Relaxed structures from a DFT study of a neutral Sn atom on In's site in clean InAs(110)

They can include metastable forms and reference structures, such as a clean host or a free molecule. Learned potentials proposed many of the starting structures, and made any amorphous part.

A slab (As54H12In53Sn, net moment 1 μB), relaxed in r2SCAN+rVV10 with the first 24 atoms held:
120
Lattice="12.9031 0 0 0 12.1652 0 0 0 32.5" pbc="T T F"
H 0 1.01 6
H 4.301 1.01 6
H 8.602 1.01 6
H 0 7.093 6
H 4.301 7.093 6
H 8.602 7.093 6
H 2.151 3.679 6.18
H 6.452 3.679 6.18
H 10.753 3.679 6.18
H 2.151 9.761 6.18
H 6.452 9.761 6.18
H 10.753 9.761 6.18
In 0 0 7.429
In 4.301 0 7.429
In 8.602 0 7.429
As 2.151 4.562 7.429
As 6.452 4.562 7.429
As 10.753 4.562 7.429
In 0 6.083 7.429
In 4.301 6.083 7.429
In 8.602 6.083 7.429
As 2.151 10.645 7.429
As 6.452 10.645 7.429
As 10.753 10.645 7.429
In 2.15 2.937 9.519
In 6.452 2.937 9.519
In 10.753 2.937 9.52
In 2.15 9.02 9.52
In 6.452 9.02 9.52
In 10.753 9.02 9.52
As 0 1.416 9.617
As 4.301 1.416 9.616
As 8.602 1.416 9.617
As 0 7.499 9.616
As 4.301 7.5 9.615
As 8.602 7.499 9.616
As 2.151 4.446 11.691
As 6.451 4.446 11.691
As 10.753 4.445 11.694
In 0 5.964 11.746
In 4.301 5.965 11.744
In 8.602 5.964 11.746
As 2.15 10.528 11.693
As 6.452 10.528 11.693
As 10.753 10.528 11.694
In 0 12.047 11.747
In 4.301 12.047 11.747
In 8.602 12.047 11.747
As 0 1.413 13.881
As 4.301 1.414 13.88
As 8.602 1.413 13.881
In 2.15 2.934 13.854
In 6.452 2.934 13.854
In 10.753 2.933 13.857
As 0 7.494 13.881
As 4.301 7.495 13.877
As 8.602 7.494 13.881
In 2.15 9.015 13.856
In 6.452 9.015 13.855
In 10.753 9.013 13.856
As 2.15 4.447 16.017
As 6.452 4.447 16.017
As 10.753 4.444 16.022
In 4.301 5.969 16.017
In 8.604 5.967 16.022
In 12.902 5.967 16.022
As 2.15 10.528 16.018
As 6.453 10.528 16.018
As 10.753 10.527 16.018
In 4.301 12.047 16.017
In 8.604 12.048 16.019
In 12.902 12.048 16.019
As 4.301 1.415 18.155
As 8.606 1.409 18.162
As 12.899 1.409 18.161
In 2.145 2.928 18.177
In 6.457 2.929 18.177
In 10.752 2.938 18.193
As 4.301 7.5 18.156
As 8.605 7.504 18.158
As 12.9 7.504 18.158
In 2.151 9.021 18.187
In 6.451 9.021 18.187
In 10.753 9.03 18.193
As 2.138 4.435 20.337
As 6.464 4.435 20.337
In 4.301 5.931 20.264
In 8.611 5.976 20.29
In 12.895 5.976 20.29
In 0.004 12.057 20.305
In 4.301 12.053 20.288
In 8.598 12.056 20.305
As 10.753 4.43 20.365
As 2.153 10.514 20.359
As 6.449 10.514 20.359
As 10.753 10.521 20.368
As 4.301 1.43 22.447
As 4.301 7.464 22.415
As 0.024 1.446 22.456
As 8.578 1.446 22.456
As 0.004 7.512 22.45
As 8.598 7.512 22.45
In 10.753 2.94 22.583
In 2.184 2.996 22.568
In 6.418 2.996 22.568
In 2.169 9.029 22.577
In 6.433 9.029 22.577
In 10.752 9.037 22.587
In 0.005 11.621 24.141
In 8.597 11.621 24.141
In 0.001 5.541 24.159
In 8.601 5.541 24.159
In 4.301 11.619 24.151
Sn 4.301 5.9 24.555
As 2.197 4.3 24.868
As 6.405 4.3 24.868
As 10.753 4.251 24.894
As 2.153 10.332 24.886
As 6.449 10.332 24.886
As 10.752 10.35 24.89

A slab (As54H12In53Sn, net moment 1 μB), relaxed in r2SCAN+rVV10 with the first 24 atoms held:
120
Lattice="12.9031 0 0 0 12.1652 0 0 0 32.5" pbc="T T F"
H 0 1.01 6
H 4.301 1.01 6
H 8.602 1.01 6
H 0 7.093 6
H 4.301 7.093 6
H 8.602 7.093 6
H 2.151 3.679 6.18
H 6.452 3.679 6.18
H 10.753 3.679 6.18
H 2.151 9.761 6.18
H 6.452 9.761 6.18
H 10.753 9.761 6.18
In 0 0 7.429
In 4.301 0 7.429
In 8.602 0 7.429
As 2.151 4.562 7.429
As 6.452 4.562 7.429
As 10.753 4.562 7.429
In 0 6.083 7.429
In 4.301 6.083 7.429
In 8.602 6.083 7.429
As 2.151 10.645 7.429
As 6.452 10.645 7.429
As 10.753 10.645 7.429
In 2.151 2.938 9.521
In 6.452 2.938 9.521
In 10.752 2.938 9.521
In 2.151 9.02 9.52
In 6.452 9.019 9.52
In 10.753 9.02 9.52
As 0 1.417 9.616
As 4.301 1.417 9.615
As 8.602 1.416 9.616
As 0 7.499 9.615
As 4.301 7.498 9.618
As 8.602 7.499 9.617
As 2.15 4.446 11.695
As 6.452 4.447 11.694
As 10.753 4.445 11.694
In -0.001 5.965 11.745
In 4.301 5.965 11.749
In 8.603 5.965 11.748
As 2.151 10.528 11.694
As 6.451 10.526 11.694
As 10.752 10.528 11.694
In 0 12.047 11.744
In 4.302 12.046 11.743
In 8.601 12.046 11.745
As 0 1.414 13.876
As 4.303 1.415 13.874
As 8.601 1.411 13.879
In 2.151 2.934 13.858
In 6.454 2.935 13.856
In 10.751 2.932 13.857
As 0 7.494 13.879
As 4.3 7.494 13.885
As 8.603 7.494 13.883
In 2.149 9.015 13.857
In 6.452 9.013 13.857
In 10.753 9.015 13.857
As 2.149 4.448 16.023
As 6.454 4.45 16.02
As 10.753 4.444 16.021
In 4.302 5.966 16.027
In 8.607 5.97 16.027
In 12.899 5.971 16.022
As 2.152 10.529 16.02
As 6.451 10.522 16.023
As 10.751 10.527 16.02
In 4.305 12.047 16.006
In 8.6 12.048 16.018
In 12.901 12.045 16.009
As 4.313 1.412 18.146
As 12.895 1.418 18.146
As 8.6 1.416 18.156
In 2.154 2.913 18.17
In 6.458 2.948 18.19
In 10.745 2.945 18.195
As 0.002 7.489 18.166
As 4.292 7.493 18.17
As 8.61 7.503 18.165
In 2.14 9.018 18.188
In 6.452 9.011 18.191
In 10.764 9.026 18.195
As 2.141 4.45 20.335
In 4.322 5.988 20.323
In 8.604 5.995 20.313
In 12.872 6.008 20.347
In 0.005 12.042 20.262
In 4.308 12.018 20.251
In 8.6 12.059 20.293
As 6.459 4.444 20.362
As 10.748 4.451 20.357
As 2.149 10.506 20.365
As 6.462 10.5 20.363
As 10.752 10.522 20.368
As 4.308 1.426 22.397
As 8.639 1.462 22.426
As 12.887 1.46 22.418
Sn 2.143 2.97 22.539
As 4.288 7.52 22.482
As 8.618 7.513 22.485
As 12.899 7.458 22.526
In 6.474 2.969 22.585
In 10.768 3.077 22.631
In 2.103 9.022 22.592
In 6.459 9.03 22.597
In 10.793 9.032 22.589
In 4.313 5.508 24.145
In 4.293 11.629 24.136
In 8.608 11.657 24.125
In 8.62 5.529 24.197
In 0.022 11.652 24.156
In 12.875 5.835 24.652
As 2.129 4.219 24.812
As 6.452 4.248 24.904
As 2.154 10.357 24.896
As 6.458 10.38 24.881
As 10.762 10.388 24.875
As 10.744 4.254 24.962

A slab (As54H12In53Sn, net moment 1 μB), relaxed in r2SCAN+rVV10 with the first 24 atoms held:
120
Lattice="12.9031 0 0 0 12.1652 0 0 0 32.5" pbc="T T F"
H 0 1.01 6
H 4.301 1.01 6
H 8.602 1.01 6
H 0 7.093 6
H 4.301 7.093 6
H 8.602 7.093 6
H 2.151 3.679 6.18
H 6.452 3.679 6.18
H 10.753 3.679 6.18
H 2.151 9.761 6.18
H 6.452 9.761 6.18
H 10.753 9.761 6.18
In 0 0 7.429
In 4.301 0 7.429
In 8.602 0 7.429
As 2.151 4.562 7.429
As 6.452 4.562 7.429
As 10.753 4.562 7.429
In 0 6.083 7.429
In 4.301 6.083 7.429
In 8.602 6.083 7.429
As 2.151 10.645 7.429
As 6.452 10.645 7.429
As 10.753 10.645 7.429
In 2.151 2.938 9.52
In 6.452 2.937 9.52
In 10.752 2.938 9.52
In 2.151 9.02 9.521
In 6.452 9.021 9.521
In 10.752 9.02 9.521
As 0 1.418 9.614
As 4.301 1.417 9.616
As 8.602 1.416 9.617
As 0 7.499 9.617
As 4.302 7.499 9.617
As 8.602 7.499 9.616
As 2.151 4.448 11.693
As 6.452 4.444 11.693
As 10.752 4.446 11.693
In -0.001 5.965 11.748
In 4.303 5.965 11.747
In 8.601 5.965 11.746
As 2.15 10.528 11.695
As 6.451 10.53 11.694
As 10.753 10.528 11.695
In 0 12.048 11.741
In 4.3 12.048 11.746
In 8.603 12.047 11.748
As 0 1.414 13.873
As 4.301 1.414 13.88
As 8.603 1.41 13.884
In 2.15 2.934 13.854
In 6.454 2.932 13.856
In 10.751 2.933 13.855
As 0 7.496 13.882
As 4.302 7.497 13.88
As 8.601 7.497 13.879
In 2.151 9.016 13.859
In 6.452 9.018 13.858
In 10.751 9.016 13.859
As 6.455 4.448 16.017
As 2.152 4.455 16.015
As 10.748 4.452 16.015
In 4.308 5.971 16.02
In 8.601 5.977 16.024
In 12.898 5.969 16.023
As 2.149 10.524 16.025
As 6.452 10.526 16.024
As 10.754 10.521 16.026
In 4.301 12.043 16.014
In 8.605 12.046 16.026
In 12.9 12.047 16.008
As 12.892 1.411 18.144
In 2.143 2.908 18.149
As 4.307 1.413 18.151
As 8.606 1.416 18.162
In 6.458 2.936 18.18
In 10.753 2.945 18.181
As 0.002 7.499 18.165
As 4.301 7.495 18.164
As 8.601 7.506 18.165
In 2.153 9.022 18.201
In 6.45 9.031 18.204
In 10.752 9.031 18.21
As 2.149 4.447 20.316
In 4.335 5.987 20.313
In 8.599 5.99 20.307
In 12.871 5.996 20.314
In 4.295 12.036 20.272
In 0.006 12.059 20.29
In 8.606 12.065 20.306
As 6.461 4.428 20.351
As 10.743 4.44 20.353
As 2.145 10.516 20.369
As 6.456 10.524 20.378
As 10.756 10.532 20.375
As 4.299 1.415 22.45
As 4.269 7.549 22.444
As 8.617 1.429 22.471
As 12.9 1.351 22.495
Sn 2.11 2.898 22.47
As 8.629 7.542 22.45
As 12.899 7.55 22.459
In 6.469 2.971 22.58
In 10.788 2.959 22.566
In 6.454 9.034 22.605
In 2.116 9.122 22.648
In 10.775 9.126 22.647
In 4.341 5.543 24.087
In 12.859 5.545 24.109
In 8.609 5.562 24.138
In 4.248 11.597 24.21
In 8.629 11.617 24.196
As 2.151 4.205 24.742
In 0.017 11.975 24.753
As 6.459 4.266 24.894
As 10.747 4.251 24.89
As 6.445 10.376 24.888
As 10.767 10.376 24.942
As 2.134 10.336 24.964

A slab (As54H12In53Sn, net moment 1 μB), relaxed in r2SCAN+rVV10 with the first 24 atoms held:
120
Lattice="12.9031 0 0 0 12.1652 0 0 0 32.5" pbc="T T F"
H 0 1.01 6
H 4.301 1.01 6
H 8.602 1.01 6
H 0 7.093 6
H 4.301 7.093 6
H 8.602 7.093 6
H 2.151 3.679 6.18
H 6.452 3.679 6.18
H 10.753 3.679 6.18
H 2.151 9.761 6.18
H 6.452 9.761 6.18
H 10.753 9.761 6.18
In 0 0 7.429
In 4.301 0 7.429
In 8.602 0 7.429
As 2.151 4.562 7.429
As 6.452 4.562 7.429
As 10.753 4.562 7.429
In 0 6.083 7.429
In 4.301 6.083 7.429
In 8.602 6.083 7.429
As 2.151 10.645 7.429
As 6.452 10.645 7.429
As 10.753 10.645 7.429
In 2.15 2.937 9.521
In 6.452 2.937 9.521
In 10.753 2.938 9.521
In 2.15 9.021 9.521
In 6.452 9.021 9.52
In 10.753 9.02 9.521
As -0.001 1.416 9.617
As 4.301 1.416 9.617
As 8.603 1.416 9.617
As 0 7.499 9.617
As 4.301 7.502 9.612
As 8.602 7.499 9.617
As 2.15 4.445 11.695
As 6.452 4.445 11.695
As 10.753 4.447 11.694
In 0 5.966 11.748
In 4.301 5.965 11.738
In 8.602 5.966 11.748
As 2.149 10.529 11.694
As 6.453 10.529 11.694
As 10.753 10.526 11.695
In 4.301 12.046 11.747
In 8.604 12.047 11.747
In 12.901 12.047 11.747
As 4.301 1.411 13.883
As 8.606 1.411 13.882
As 12.9 1.411 13.882
In 2.147 2.927 13.854
In 6.455 2.927 13.854
In 10.753 2.936 13.858
As 4.301 7.5 13.869
As 8.604 7.495 13.884
As 12.901 7.495 13.884
In 2.147 9.017 13.857
In 6.455 9.017 13.857
In 10.753 9.021 13.864
As 2.145 4.44 16.02
As 6.457 4.439 16.02
As 10.753 4.441 16.027
In 4.301 5.946 15.985
In 8.606 5.966 16.023
In 12.9 5.966 16.022
As 2.149 10.53 16.021
As 6.454 10.53 16.021
As 10.753 10.533 16.029
In 4.301 12.048 16.022
In 0 12.059 16.031
In 8.603 12.059 16.031
As 4.301 7.504 18.115
As 0.003 1.418 18.178
As 4.301 1.408 18.168
As 8.6 1.418 18.178
In 2.159 2.936 18.189
In 6.443 2.936 18.19
In 10.753 2.941 18.204
As -0.001 7.495 18.162
As 8.603 7.495 18.162
In 2.136 9.032 18.194
In 6.466 9.032 18.194
In 10.753 9.022 18.196
Sn 4.301 6.013 20.319
In 8.613 5.989 20.312
In 12.892 5.989 20.312
In 8.605 12.046 20.312
In 12.9 12.046 20.312
In 4.301 12.052 20.309
As 2.159 4.436 20.381
As 6.443 4.436 20.381
As 10.753 4.428 20.379
As 2.154 10.509 20.37
As 6.448 10.51 20.37
As 10.753 10.503 20.37
As 0.023 1.439 22.448
As 8.578 1.439 22.449
As 4.301 1.433 22.462
As 0.003 7.497 22.48
As 8.599 7.497 22.48
In 10.752 2.934 22.607
As 4.301 7.441 22.551
In 2.163 9.019 22.587
In 6.439 9.019 22.587
In 10.752 9.028 22.6
In 2.18 2.989 22.659
In 6.422 2.99 22.659
In 0.002 11.623 24.148
In 8.601 11.623 24.148
In 0.007 5.516 24.193
In 8.595 5.516 24.193
In 4.301 11.612 24.159
In 4.301 5.695 24.545
As 10.753 4.243 24.909
As 2.15 10.329 24.89
As 6.452 10.329 24.89
As 10.753 10.345 24.899
As 2.134 4.243 24.964
As 6.468 4.243 24.964

A slab (As54H12In53Sn, net moment 1 μB), relaxed in r2SCAN+rVV10 with the first 24 atoms held:
120
Lattice="12.9031 0 0 0 12.1652 0 0 0 32.5" pbc="T T F"
H 0 1.01 6
H 4.301 1.01 6
H 8.602 1.01 6
H 0 7.093 6
H 4.301 7.093 6
H 8.602 7.093 6
H 2.151 3.679 6.18
H 6.452 3.679 6.18
H 10.753 3.679 6.18
H 2.151 9.761 6.18
H 6.452 9.761 6.18
H 10.753 9.761 6.18
In 0 0 7.429
In 4.301 0 7.429
In 8.602 0 7.429
As 2.151 4.562 7.429
As 6.452 4.562 7.429
As 10.753 4.562 7.429
In 0 6.083 7.429
In 4.301 6.083 7.429
In 8.602 6.083 7.429
As 2.151 10.645 7.429
As 6.452 10.645 7.429
As 10.753 10.645 7.429
In 2.15 2.937 9.521
In 6.453 2.937 9.521
In 10.753 2.938 9.521
In 2.15 9.022 9.521
In 6.452 9.022 9.521
In 10.753 9.02 9.521
As -0.001 1.416 9.617
As 4.301 1.416 9.617
As 8.603 1.416 9.617
As 0.001 7.499 9.617
As 4.301 7.502 9.612
As 8.602 7.499 9.617
As 2.151 4.445 11.695
As 6.451 4.444 11.695
As 10.753 4.448 11.693
In 0.001 5.965 11.747
In 4.301 5.965 11.737
In 8.601 5.965 11.747
As 2.149 10.529 11.695
As 6.453 10.529 11.695
As 10.753 10.525 11.697
In 4.301 12.046 11.747
In 8.605 12.048 11.748
In 12.901 12.048 11.748
As 4.301 1.412 13.883
As 8.607 1.413 13.883
As 12.899 1.412 13.883
In 2.148 2.928 13.855
In 6.455 2.928 13.855
In 10.753 2.938 13.857
As -0.001 7.494 13.884
As 4.301 7.499 13.868
As 8.603 7.494 13.884
In 2.148 9.017 13.858
In 6.454 9.017 13.858
In 10.753 9.018 13.864
As 2.147 4.439 16.023
As 6.455 4.439 16.023
As 10.753 4.441 16.029
In 4.301 5.951 15.987
In 8.604 5.964 16.022
In 12.901 5.965 16.022
As 2.147 10.533 16.02
As 6.455 10.532 16.02
As 10.753 10.528 16.03
In 4.301 12.048 16.023
In 8.606 12.058 16.029
In 12.9 12.058 16.03
As 4.301 7.513 18.113
As 0 1.414 18.18
As 4.301 1.406 18.17
As 8.602 1.414 18.179
In 2.156 2.931 18.191
In 6.446 2.931 18.191
In 10.753 2.939 18.204
As 0.001 7.493 18.164
As 8.602 7.493 18.164
In 2.136 9.034 18.193
In 6.466 9.034 18.193
In 10.753 9.018 18.197
Sn 4.3 6.007 20.319
In 8.611 5.982 20.308
In 12.895 5.981 20.308
In 8.605 12.045 20.315
In 12.901 12.045 20.315
In 4.301 12.051 20.311
As 2.152 4.424 20.387
As 6.45 4.425 20.387
As 10.753 4.429 20.379
As 2.155 10.508 20.375
As 6.448 10.509 20.375
As 10.753 10.503 20.371
As 0.012 1.425 22.463
As 4.301 1.432 22.466
As 8.589 1.425 22.464
As 0.002 7.5 22.474
As 8.6 7.5 22.473
In 10.752 2.938 22.605
As 4.301 7.467 22.552
In 2.153 9.03 22.601
In 6.45 9.031 22.6
In 10.752 9.031 22.6
In 2.166 2.972 22.652
In 6.437 2.974 22.652
In 0 5.525 24.183
In 8.601 5.525 24.184
In 4.301 11.617 24.168
In 8.607 11.615 24.171
In 12.899 11.617 24.171
In 4.301 5.627 24.426
As 10.752 4.246 24.911
As 2.153 10.333 24.906
As 6.45 10.332 24.906
As 10.754 10.323 24.915
As 2.133 4.251 24.958
As 6.468 4.251 24.958

A slab (As54H12In53Sn, net moment 1 μB), relaxed in r2SCAN+rVV10 with the first 24 atoms held:
120
Lattice="12.9031 0 0 0 12.1652 0 0 0 32.5" pbc="T T F"
H 0 1.01 6
H 4.301 1.01 6
H 8.602 1.01 6
H 0 7.093 6
H 4.301 7.093 6
H 8.602 7.093 6
H 2.151 3.679 6.18
H 6.452 3.679 6.18
H 10.753 3.679 6.18
H 2.151 9.761 6.18
H 6.452 9.761 6.18
H 10.753 9.761 6.18
In 0 0 7.429
In 4.301 0 7.429
In 8.602 0 7.429
As 2.151 4.562 7.429
As 6.452 4.562 7.429
As 10.753 4.562 7.429
In 0 6.083 7.429
In 4.301 6.083 7.429
In 8.602 6.083 7.429
As 2.151 10.645 7.429
As 6.452 10.645 7.429
As 10.753 10.645 7.429
In 2.15 2.936 9.517
In 6.449 2.937 9.52
In 10.755 2.937 9.52
In 2.15 9.019 9.522
In 6.453 9.021 9.521
In 10.751 9.021 9.521
As 0 1.415 9.617
As 4.3 1.415 9.617
As 8.602 1.42 9.615
As 4.302 7.499 9.618
As 8.602 7.496 9.619
As 12.902 7.499 9.618
As 2.15 4.447 11.691
As 6.449 4.442 11.697
As 10.754 4.442 11.697
In 4.301 5.965 11.749
In 8.602 5.959 11.749
In 12.902 5.965 11.749
As 2.15 10.527 11.698
As 6.456 10.529 11.696
As 10.748 10.529 11.696
In 4.304 12.043 11.745
In 12.901 12.043 11.746
In 8.602 12.053 11.745
In 2.151 2.919 13.84
As 4.304 1.409 13.883
As 8.602 1.41 13.888
As 12.901 1.409 13.884
In 6.454 2.933 13.861
In 10.751 2.933 13.862
As 4.304 7.498 13.882
As 8.602 7.485 13.886
As 12.9 7.498 13.881
In 2.15 9.012 13.859
In 6.459 9.016 13.86
In 10.746 9.016 13.86
As 6.452 4.442 16.029
As 10.753 4.441 16.031
As 2.15 4.46 16.003
In 4.318 5.981 16.027
In 8.603 5.968 16.032
In 12.886 5.982 16.027
As 2.15 10.517 16.031
As 6.457 10.521 16.033
As 10.748 10.521 16.032
In 0 12.033 16.011
In 4.3 12.032 16.01
In 8.602 12.051 16.03
As 4.32 1.39 18.174
As 8.604 1.413 18.174
As 12.886 1.391 18.175
Sn 2.152 2.945 18.214
In 10.743 2.95 18.209
In 6.464 2.952 18.208
As 4.3 7.498 18.175
As 8.602 7.495 18.174
As 12.902 7.499 18.176
In 2.149 9.019 18.208
In 6.454 9.021 18.21
In 10.75 9.023 18.21
In 4.315 5.987 20.321
In 8.602 5.974 20.314
In 12.887 5.99 20.321
In -0.001 12.03 20.326
In 4.303 12.028 20.326
In 8.602 12.049 20.309
As 6.451 4.436 20.384
As 10.754 4.436 20.384
As 2.148 4.455 20.425
As 2.15 10.502 20.386
As 6.459 10.503 20.386
As 10.746 10.505 20.389
As 0 1.426 22.47
As 4.303 1.426 22.463
As 8.605 1.432 22.458
As 4.304 7.516 22.485
As 8.602 7.5 22.482
As 12.899 7.512 22.49
In 2.152 2.945 22.649
In 6.454 2.956 22.609
In 10.756 2.958 22.609
In 2.148 9.036 22.622
In 6.46 9.041 22.625
In 10.745 9.04 22.626
In 0.005 5.534 24.189
In 4.303 5.539 24.188
In 8.604 5.527 24.185
In 4.305 11.627 24.183
In 8.602 11.644 24.184
In 12.899 11.626 24.187
As 6.449 4.248 24.922
As 10.757 4.247 24.925
As 2.151 10.351 24.924
As 6.458 10.356 24.93
As 10.745 10.356 24.931
As 2.155 4.262 24.95

A slab (As54H12In53Sn, net moment 1 μB), relaxed in r2SCAN+rVV10 with the first 24 atoms held:
120
Lattice="12.9031 0 0 0 12.1652 0 0 0 32.5" pbc="T T F"
H 0 1.01 6
H 4.301 1.01 6
H 8.602 1.01 6
H 0 7.093 6
H 4.301 7.093 6
H 8.602 7.093 6
H 2.151 3.679 6.18
H 6.452 3.679 6.18
H 10.753 3.679 6.18
H 2.151 9.761 6.18
H 6.452 9.761 6.18
H 10.753 9.761 6.18
In 0 0 7.429
In 4.301 0 7.429
In 8.602 0 7.429
As 2.151 4.562 7.429
As 6.452 4.562 7.429
As 10.753 4.562 7.429
In 0 6.083 7.429
In 4.301 6.083 7.429
In 8.602 6.083 7.429
As 2.151 10.645 7.429
As 6.452 10.645 7.429
As 10.753 10.645 7.429
In 2.151 2.927 9.507
In 6.454 2.938 9.522
In 10.75 2.938 9.523
In 2.151 9.018 9.521
In 6.458 9.021 9.522
In 10.746 9.021 9.522
As 4.304 1.413 9.622
As 8.602 1.413 9.622
As 12.9 1.413 9.622
As 4.304 7.503 9.615
As 8.602 7.491 9.621
As 12.9 7.503 9.615
As 6.452 4.441 11.702
As 10.753 4.441 11.702
As 2.151 4.47 11.667
As 2.15 10.517 11.704
As 6.458 10.52 11.705
As 10.746 10.519 11.705
In 4.303 12.03 11.743
In 12.901 12.03 11.743
In 4.319 5.981 11.752
In 8.602 5.965 11.757
In 12.885 5.981 11.752
In 8.602 12.049 11.759
As 4.32 1.383 13.901
As 8.602 1.408 13.898
As 12.884 1.383 13.901
Sn 2.151 2.94 13.876
In 6.462 2.942 13.876
In 10.742 2.943 13.876
As 4.303 7.493 13.898
As 8.602 7.486 13.897
As 12.901 7.493 13.898
In 2.151 9.011 13.875
In 6.456 9.016 13.877
In 10.748 9.016 13.877
As 6.451 4.439 16.047
As 10.753 4.439 16.047
In 4.316 5.979 16.05
In 8.602 5.965 16.045
In 12.888 5.979 16.049
As 2.15 10.513 16.047
As 6.458 10.517 16.048
As 10.746 10.517 16.048
In 8.602 12.048 16.044
As 2.15 4.458 16.086
In 4.302 12.028 16.065
In 12.902 12.028 16.065
As 4.303 1.41 18.19
As 8.602 1.412 18.185
As 12.9 1.41 18.19
In 6.453 2.935 18.224
In 10.751 2.936 18.224
As 4.304 7.499 18.193
As 8.602 7.486 18.189
As 12.9 7.499 18.193
In 2.15 9.014 18.228
In 6.458 9.018 18.228
In 10.746 9.018 18.228
In 2.15 2.925 18.256
In 0 5.964 20.324
In 4.301 5.964 20.323
In 8.602 5.958 20.321
In 4.303 12.048 20.327
In 12.901 12.047 20.327
In 8.602 12.055 20.325
As 2.15 4.431 20.415
As 6.449 4.425 20.396
As 10.755 4.426 20.396
As 2.15 10.515 20.393
As 6.455 10.516 20.397
As 10.749 10.516 20.397
As 0.002 1.423 22.486
As 4.298 1.423 22.486
As 8.602 1.43 22.483
As 4.303 7.51 22.477
As 8.602 7.506 22.475
As 12.901 7.51 22.477
In 2.15 2.956 22.643
In 6.448 2.952 22.624
In 10.756 2.951 22.624
In 2.151 9.035 22.618
In 6.454 9.037 22.621
In 10.75 9.037 22.622
In 0.002 5.547 24.193
In 4.298 5.546 24.193
In 8.603 5.539 24.186
In 4.303 11.616 24.191
In 8.602 11.624 24.19
In 12.901 11.616 24.191
As 2.15 4.27 24.949
As 6.449 4.262 24.93
As 10.755 4.261 24.929
As 2.15 10.335 24.929
As 6.454 10.338 24.933
As 10.749 10.338 24.934
